Computed values

According to MACE-MPA-0 (machine-learned potential), Mn6ZnSiN2 (space group No. 123) has a G_VRH of 76.52 GPa, a VRH-averaged elastic modulus E of 195.2 GPa, an elastic modulus C11 of 264.8 GPa, an elastic modulus C12 of 76.90 GPa, an elastic modulus C13 of 88.79 GPa and an elastic modulus C33 of 265.3 GPa.
According to PET-OMat-S (machine-learned potential), Ti8Ru3Ag (space group No. 123) has a G_VRH of 67.87 GPa, a VRH-averaged elastic modulus E of 175.2 GPa, an elastic modulus C11 of 261.8 GPa, an elastic modulus C12 of 77.70 GPa, an elastic modulus C13 of 96.80 GPa and an elastic modulus C33 of 195.3 GPa.
At the PET-OMat-S (machine-learned potential) level, ScV2B6 (space group P63/mmc) shows a G_VRH of 226.0 GPa, a VRH-averaged elastic modulus E of 517.1 GPa, a highest Γ-point phonon frequency of the simulation cell of 936.7 cm^-1, an energy measured from that of the P6/mmm ordering with an unlike-pair fraction of 50% of -3.536 meV atom⁻¹, an isotropic Poisson ratio (VRH) of 0.144 and a speed of sound (longitudinal, polycrystalline) of 10.86 km s⁻¹.
At the MACE-MPA-0 (machine-learned potential) level, Na2Ge2Se5 (space group No. 14) shows a G_VRH of 3.56 GPa, a VRH-averaged elastic modulus E of 9.77 GPa, an isotropic Poisson ratio (VRH) of 0.373, a speed of sound (longitudinal, polycrystalline) of 2.202 km s⁻¹, a v_t (polycrystal) of 0.991 km s⁻¹ and an elastic Debye temperature θ_D of 107.3 K.